First-principles data

niobium disilicide (NbSi2) (P6_222), bound O–vacancy pair, with the vacancy on the Si site,, O coordination: 1 Si, vacancy E_f included, O ref.: H2O with H2 evolved, Si ref.: pure element
functional: r2SCAN meta-GGA
remark: not checked against measurements
E_sol (no ZPE): 2.87 eV
dissolution energy including zero-point vibrational energy: 2.64 eV

(2×1) Ge(100) with one fluorine atom chemisorbed on each atom of the surface dimers, etch step (*Ge)GeF3 + HCl(g) → *GeH + GeClF3(g) (HCl breaking the last Ge-Ge back bond; once the site has reacted with 2 F2), 1.28 nm² supercell
functional: HSE06-D3(BJ)//r2SCAN+rVV10
remark: r2SCAN+rVV10 missed its lab check on barriers; a better way to the gas may need less; other bonds change too
effective barrier (largest energy rise from an earlier to a later state along the pathway, including desorption): 1.75 eV

bare a-HfO2 surface, surface O atom (bonded to H and 2 Hf; donating an H bond to O; 0.5 Å below the adsorbate-free surface's top heavy atom) beside reacted acetic acid (split into C2H3O2 (on Hf) and H (on O)), 0.84 nm⁻² coverage
functional: r2SCAN ΔSCF on r2SCAN+rVV10 geometries
remark: its lab check passed, but had no case like this; one small patch, and a learned potential made the glass; other products may be lower
O 1s binding energy (referenced to the vacuum level of the adsorbate-free surface, calibrated to one measured line): 536.40 eV
O 1s chemical shift referenced to the substrate's own O 1s line: 0.80 eV
initial-state part of BE(O 1s) − BE(substrate O 1s): 0.01 eV
O 1s XPS shift due to final-state effects, measured from the substrate's own peak: 0.79 eV

zinc-blende GaP (F-43m), Si on Ga's site next to interstitial H, charge +1, spin 1/2, about C3v symmetry
functional: r2SCAN on HSE06 geometries
remark: this charge is never the stable one
sum of Ga atomic spin populations: 0.10 electrons
sum of H atomic spin populations: 0.14 electrons
sum of P atomic spin populations: 0.54 electrons
sum of Si atomic spin populations: 0.22 electrons